Computed values

(110) MoFe2Pt3 surface in P4/mmm, film thickness 5.7 Å
functional: r2SCAN
electron work function: 4.94 eV

Sr2Sc2Bi2S in I4/mmm
functional: PBEsol
electronic density of states near the Fermi level (within about 0.4 eV): 0.953 states/eV per atom

ErMn2Si2 in I4/mmm
functional: PBEsol+DMFT
largest screened d-shell local moment in the paramagnetic phase: 1.801 μ_B
maximum short-time (τ = 0) d-shell moment: 2.531 μ_B

Pb5SSe2Te2 in Fmm2, Br on the Te site (Br_{Te}) (site 1 of 2), 1-in-6 replacement
functional: AM05
remark: doubtful: it includes the strain energy of another functional's geometry
substitution energy: -0.32 eV

CeIrIn5 in P4/mmm, Sn substituting for In (12-fold site), 1 in 20
functional: PBEsol
substitution energy: -0.21 eV

(110) HfZrGe2 surface in Pmc2_1, film thickness 9.4 Å
functional: TM
remark: doubtful: it includes the strain energy of another functional's geometry
surface energy σ: 2.12 J/m²

V2Pd8As in P-1
functional: r²SCAN+D3(BJ)-ATM+SOC
electronic density of states near the Fermi level (within about 0.4 eV): 0.693 states/eV per atom

RhPd2In4 in I4/mmm, neutral In vacancy (V_{In}), supercell size: 28 atoms
functional: SOGGA
electronic density of states near the Fermi level (within about 0.4 eV): 0.477 states/eV per atom

Lu2SnTe in I-42d
functional: PBEsol
heat of formation: -0.33 eV/atom

(010) SrZnGa surface in Imm2, film thickness 11.3 Å
functional: r²SCAN+SOC
remark: doubtful
electronic density of states near the Fermi level (within about 0.2 eV): 0.410 states/eV per atom

LiH3Si2O6 in Fdd2
functional: AK13
calculated band gap: 7.98 eV

SrNi4In2 in I4/mcm, (101) surface, 8.3 Å film
functional: r2SCAN
surface energy σ: 1.18 J/m²

ScGeSe3 in Cmc2_1, nanosheet, 1-layer
functional: vdW-DF-C09
heat of formation: -0.94 eV/atom

CaF2-type CoSi2, Re on the Si site (Re_{Si}), 1-in-16 replacement
functional: PET-OMAD-S (machine-learned potential)
substitution energy: 1.04 eV

AlInGa2O6 in P31
functional: r2SCAN
heat of formation: -2.20 eV/atom

LuHCl, nanosheet
functional: optB88-vdW
electron work function: 3.30 eV

(0001) CoAl3 surface in P6_3/mmc, film thickness 7.5 Å
functional: r²SCAN+rVV10
surface energy σ: 1.90 J/m²

HP3-SiS2, Fe on the Si site (Fe_{Si}), doped with 6.25% iron
functional: HSE06
calculated maximum gap around the Fermi energy: 1.462 eV
calculated electronic gap between occupied and empty levels: 0.843 eV
net spin magnetisation per cell: 4 μ_B
max. atomic spin moment ms: 3.531 μ_B

(11-20) W3MoC4 surface in P-6m2, film thickness 4.3 Å
functional: HSE06
electronic density of states near the Fermi level (within about 0.2 eV): 0.520 states/eV per atom

Pt3Ag5 in P4/mmm
functional: PBEsol
bulk modulus B: 162 GPa

Zr2Cu2GeSiP2 in P-4m2, neutral P-on-Ge antisite defect (P_{Ge}), 32-atom cell, chemical potentials of the pure elements
functional: PBEsol
remark: doubtful
energy of formation: -0.43 eV

Au5Ag in P4/mmm, neutral interstitial C (C_{i}), supercell size: 24 atoms
functional: r²SCAN+SOC
electronic density of states near the Fermi level (within about 0.4 eV): 0.313 states/eV per atom

FeCo9 in P-6m2
functional: rVV10
electronic density of states near the Fermi level (within about 0.4 eV): 1.117 states/eV per atom
spin polarization P close to the Fermi level: -41.38 %
max. atomic spin moment ms: 2.300 μ_B

(110) A15 W surface, film thickness 4.4 Å
functional: PBEsol
electron work function: 4.68 eV
measured: W (Im-3m): work function = 5.1 eV (single crystal, (110) face, relative to W foil reference taken as 4.55 eV)